Q: What does r²SCAN+U give for Cr4O7 (space group P-1)?
A: The magnetic moment is 0.91 μB per atom.